Within PBEsol, the band of the bend of OH bonded to Si (mixed with the Si-O stretch of OH bonded to Si; motion of the slab's own bonds; 5 modes per cell) at the reacting site after the step O-SiMe3* + Al2Me6 → O-Al2Me5* + SiMe4 (earlier: SiMe3(NMe2) binds at O-H and loses NMe2 as HNMe2) on α-cristobalite SiO$_2$(101) surface with 4.9 single silanol groups per nm² (supercell cross-section 1.6 nm²) (remark: not checked against measurements; the product may have lower forms) is found to have an IR intensity per cell from the dynamic dipole normal to the surface of 260 km/mol.

Within rev-vdW-DF2, the band of the Al-O stretch of OH bonded to two Al (3 modes per cell) at the reacting site after the step O-H* + HfI4 → O-HfI3* + HI on hydroxylated alpha-Al$_2$O$_3$ (0001) carrying 15.3 × 10¹⁴ bridging OH/cm² (supercell cross-section 1.4 nm²) (remark: not checked against measurements; the product may have lower forms; less sure, as it couples to atoms that were held) is found to have an IR intensity per cell from the dynamic dipole normal to the surface of 21 km/mol.

Within r2SCAN+rVV10, the band of the Ru-F stretch of F bonded to Mo and Ru (mixed with the antisymmetric Mo-F stretch of F bonded to Mo and Ru; 3 modes per cell) at the reacting site after the step MoF6 → MoF5* + F* on bare Ru(0001) (1.0 nm² cell) (remark: not checked against measurements; the product may have lower forms) is found to have an IR intensity per cell from the dynamic dipole normal to the surface of 12 km/mol.

The band of the Si-O stretch of O bonded to Ga and Si (mixed with the scissor of SiH2 bonded to two O; one mode per cell) at the reacting site after the step O-SiH3* + H2O → O-SiH2(OH)* + H2 (earlier: SiH3(NiPr2) binds at O-H and loses NiPr2 as HNiPr2) on amorphous InGaZnO$_4$ surface carrying 6.9 × 10¹⁴ OH/cm² (supercell cross-section 1.2 nm²) was studied in r2SCAN+rVV10 (remark: not checked against measurements; one small patch, and a learned potential made the glass; the product may have lower forms), where its IR intensity per cell from the dynamic dipole normal to the surface equals 1.0 km/mol.

Within PBEsol, the band of the O-H stretch of hydrogen-bonded OH bonded to two Hf (one mode per cell) at the reacting site after the step OH* + MeSO3H → O3SMe* + H2O on hydroxylated monoclinic HfO$_2$(-111) with terminal and bridging OH densities of 2.3 and 2.3 nm⁻² respectively (supercell cross-section 1.3 nm²) (remark: not checked against measurements; the product may have lower forms; rough, from few k-points) is found to have an integrated IR absorption intensity per cell, summed over both in-plane polarisations of 390 km/mol.

The band of the rock of CH3 bonded to two Mo and Pt (2 modes per cell) at the reacting site after the step Pt(MeCp)Me3 → Pt(MeCp)Me2* + Me* on bare Mo(110) surface (supercell cross-section 1.1 nm²) was studied in rev-vdW-DF2 (remark: not checked against measurements; other bonds also changed, which the equation doesn't show; the product may have lower forms), where its IR intensity per cell from the dynamic dipole normal to the surface equals 0.2 km/mol.

Within rev-vdW-DF2, the band of the symmetric B-H stretch of BH2 bonded to C and Si (one mode per cell) at the reacting site after the step BH3(g) → BH2* + H* (at the two atoms of one dimer (bare Si and bare C)) on clean 2×1-reconstructed Si(001) surface (supercell cross-section 2.4 nm²) (remark: not checked against measurements; the product may have lower forms) is found to have an IR intensity per cell from the dynamic dipole normal to the surface of 24 km/mol.

The band of the antisymmetric Ti-O stretch of OH bonded to three Ti (mixed with the antisymmetric Ti-O stretch of O bonded to Mo and three Ti; 5 modes per cell) at the reacting site after the step O-H* + MoO2Cl2 → O-MoO2Cl* + HCl on TiN(111), with a full layer of O in the places of the next N, and H on one O in three (0.9 nm² cell) was studied in rev-vdW-DF2 (remark: not checked against measurements; an idealized termination; the product may have lower forms; less sure, as it couples to atoms that were held), where its IR intensity per cell from the dynamic dipole normal to the surface equals 0.2 km/mol.

The band of the bend of CH bonded to two C and Ir (mixed with the skeletal bend at CH bonded to two C and Ir; the 6th highest in wavenumber of 6 such; one mode per cell) at the reacting site after the step Pt(MeCp)Me3 → Pt(MeCp)Me2* + Me* on bare Ir(111) surface (supercell cross-section 1.0 nm²) was studied in r2SCAN+rVV10 (remark: not checked against measurements; other bonds also changed, which the equation doesn't show; the product may have lower forms), where its IR intensity per cell from the dynamic dipole normal to the surface equals 2.2 km/mol.

Within PBEsol, the band of the antisymmetric N-C stretch of CH3 bonded to N (one mode per cell) at the reacting site after the step N-H* + SiMe2(NMe2)2 → N-SiMe2(NMe2)* + HNMe2 on β-Si3N4(0001) with 6.0 NH2 and 6.0 NH per nm² (1.5 nm² cell) (remark: not checked against measurements; the product may have lower forms; rough, from few k-points) is found to have an integrated IR absorption intensity per cell, summed over both in-plane polarisations of 51 km/mol.

Within r2SCAN+rVV10, the band of the twist of NH2 bonded to two Rh (2 modes per cell) at the reacting site after the step N2H4 → NH2* + NH2* (N2H4 dissociates at its N-N bond) on bare Rh(111) surface (supercell cross-section 1.0 nm²) (remark: not checked against measurements; the product may have lower forms) is found to have an IR intensity per cell from the dynamic dipole normal to the surface of 0.0 km/mol.